Calculated properties

With WC, we obtain for fergusonite LaNbO4 (under uniaxial strain of +1.6% in the [001] direction) an E_strain of 1.625 meV per atom and an axial stress under uniaxial loading (tensile positive) of 2.346 GPa. Calculations on Sr3Bi2Se6 (space group R-3m) (-0.5% uniaxial strain along [1-100]) with r²SCAN+D3(BJ)-ATM yield an E_strain of 0.144 meV per atom and an axial stress under uniaxial loading (tensile positive) of -0.309 GPa. With MACE-MPA-0 (machine-learned potential), we obtain for V3Al (space group P4/mmm) ((100) plane strained biaxially by -2.4%, remaining dimensions unchanged) an E_strain of 17.39 meV per atom and a mean biaxial stress (tension positive) of -9.096 GPa. With DFT (PBEsol), we obtain for Cs2Pb2I2Cl3Br (space group Amm2) (+1.8% [100]/[001] shear strain) an E_strain of 0.175 meV per atom and a τ_shear of 0.083 GPa. With DFT (PBEsol), we obtain for Sr2TaNbF14 (space group Pm) (+0.75% biaxial strain in the (001) plane) an E_strain of 0.391 meV per atom and a mean biaxial stress (tension positive) of 0.627 GPa. Calculations on zinc-blende GaSb (space group F-43m) ((111)-plane biaxial strain: +1.6%) with optB86b-vdW yield an E_strain of 4.514 meV per atom and a mean biaxial stress (tension positive) of 1.616 GPa. Calculations on Ga5N3As2 (space group R3m) (+2% biaxial strain in the (10-10) plane) with DFT (PBEsol) yield an E_strain of 8.692 meV per atom and a mean biaxial stress (tension positive) of 4.418 GPa. With DFT (PBEsol), we obtain for CdHgZn2S4 (space group R3m) (under uniaxial strain of -1.5% in the [11-20] direction) an E_strain of 0.971 meV per atom and an axial stress under uniaxial loading (tensile positive) of -0.943 GPa. With r2SCAN meta-GGA, we obtain for Be6S5O (space group P31m) ((0001)-plane biaxial strain: +0.8%) an E_strain of 1.366 meV per atom and a mean biaxial stress (tension positive) of 2.079 GPa. Calculations on rhombohedral KNbO3 (space group R3m) (+1% uniaxial strain along [1-100]) with DFT (PBEsol) (remark: doubtful: the cells may differ in a second way, such as a distortion that only some of them made, so their differences needn't come from the stated change) yield an E_strain of 0.236 meV per atom and an axial stress under uniaxial loading (tensile positive) of 0.784 GPa. With mBEEF, we obtain for LiYS2 (space group I4_1/amd) ((001) plane strained biaxially by +1.6%, remaining dimensions unchanged) an E_strain of 5.237 meV per atom and a mean biaxial stress (tension positive) of 2.596 GPa. With r2SCAN meta-GGA, we obtain for GaAl2N3 (space group Immm) (-0.75% biaxial strain in the (010) plane) an E_strain of 1.497 meV per atom and a mean biaxial stress (tension positive) of -3.566 GPa. Calculations on ordered Sc0.5Al0.5N (space group P-4m2) ((001)-plane biaxial strain: -2%) with DFT (PBEsol) yield an E_strain of 6.119 meV per atom and a mean biaxial stress (tension positive) of -4.046 GPa. With GFN1-xTB (tight binding), we obtain for ordered Sn0.5Ge0.25Si0.25 (space group R3m) ((0001)-plane biaxial strain: -3%) an E_strain of 16.99 meV per atom and a mean biaxial stress (tension positive) of -3.281 GPa. Calculations on Ga5N2As2Sb (space group R3m) ((0001)-plane biaxial strain: -1%) with r2SCAN meta-GGA yield an E_strain of 2.147 meV per atom and a mean biaxial stress (tension positive) of -1.813 GPa. Calculations on delafossite AgInO2 (space group R-3m) (under uniaxial strain of -2.4% in the [1-100] direction) with optB86b-vdW yield an E_strain of 3.705 meV per atom and an axial stress under uniaxial loading (tensile positive) of -3.096 GPa. With MACE-MPA-0 (machine-learned potential), we obtain for akimotoite (MgSiO3) (space group R-3) (+2.25% shear strain between [11-20] and [0001]) an E_strain of 1.343 meV per atom and a τ_shear of 2.111 GPa. With PET-MAD-S 1.6 (machine-learned potential), we obtain for 2H-SiC (space group P63mc) (+0.8% biaxial strain in the (11-20) plane) an E_strain of 2.091 meV per atom and a mean biaxial stress (tension positive) of 4.000 GPa. Calculations on AuCuAl2Se4 (space group I-4) (+3.38% [100]/[001] shear strain) with rev-vdW-DF2 yield an E_strain of 1.424 meV per atom and a τ_shear of 0.750 GPa. With DFT (PBEsol), we obtain for Sr3Ti2ZrO9 (space group P-3m1) (+2.4% biaxial strain in the (0001) plane) an E_strain of 14.44 meV per atom and a mean biaxial stress (tension positive) of 7.535 GPa. Calculations on corundum-type In2S3 (+1.5% [0001]/[1-100] shear strain) with r²SCAN+rVV10 yield an E_strain of 0.358 meV per atom and a τ_shear of 0.346 GPa. With DFT (PBEsol), we obtain for CdCN2 (space group R-3m) (+1.5% uniaxial strain along [1-100]) an E_strain of 0.667 meV per atom and an axial stress under uniaxial loading (tensile positive) of 1.191 GPa. Calculations on 3R-MoSe2 (uniaxially strained by -3% along [11-20], zero transverse strain) with DFT-LDA yield an E_strain of 11.59 meV per atom and an axial stress under uniaxial loading (tensile positive) of -6.587 GPa. With MACE-MPA-0 (machine-learned potential), we obtain for CaV2O6 (space group C2/m) (under uniaxial strain of -0.5% in the [001] direction) (remark: doubtful: it relaxed to a cell whose proportions differ from the given one's by over 8%) an E_strain of 0.055 meV per atom and an axial stress under uniaxial loading (tensile positive) of -0.223 GPa.